DFT results

Q: What does PBEsol ΔSCF on r²SCAN+rVV10 geometries give for an O atom (bonded to C; O-C 1.15 Å) of intact adsorbed Mo(CO)6 on bare MgO(100) (coverage 0.71 per nm²) (remark: not checked against measurements; a bond of the surface opens)?
A: The core-level O 1s binding-energy shift relative to O bonded to C in gaseous hexacarbonylmolybdenum is -2.46 eV.

Q: What does r²SCAN ΔSCF on HSE06 geometries give for an O atom (bonded to 3 Hf at 2.05 to 2.14 Å; 5.1 Å from the defect's centre; 5.8 Å into the amorphous HfO2 from the other interface) at an O vacancy (charge 0; 5.1 Å into the amorphous HfO2 from the interface) in a stack of amorphous Al2O3 capped with amorphous HfO2 (remark: atoms' shifts narrowly missed their lab check; one small model of the interface)?
A: The XPS binding-energy shift of O 1s from the same atom's defect-free value is -0.04 eV.

Task: estimate the LAK ΔSCF on r²SCAN geometries result for an O atom (neighbours Ga at 1.84 Å (which has 4 O), Ga at 1.90 Å (5 O), In at 2.13 Å (5 O)) in amorphous indium-gallium oxide (1:5 In:Ga) (defect-free, quenched sample 5) (remark: not checked against measurements; a learned potential made the glass).
Answer: O 1s core-level shift (CLS) from the mean O binding energy in the pristine film 0.15 eV

Q: What does LAK ΔSCF on r²SCAN geometries give for an O atom (neighbours Zn at 1.95 Å (which has 4 O), Zn at 1.95 Å (4 O), In at 2.14 Å (6 O), In at 2.29 Å (4 O); 3.68 Å from the defect) at an O vacancy holding one H (charge -1; as H on metal; the missing O was bonded to 2 In and 1 Zn; nearest metals In at 1.5 Å, In at 1.8 Å, Zn at 2.1 Å, Ga at 3.3 Å and Zn at 3.5 Å) in a-InGaZnO4 at a low density of 5.24 g/cm³ (remark: not checked against measurements; a learned potential made the glass; it may ionize in a larger cell; metals trap two of the electrons, and in HSE06 such forms are almost never as stable as charge +1; without the cell's charged background, about 0.2 eV higher per unit of positive charge)?
A: The O 1s core-level shift (CLS) from the mean O binding energy in the pristine film is -0.01 eV.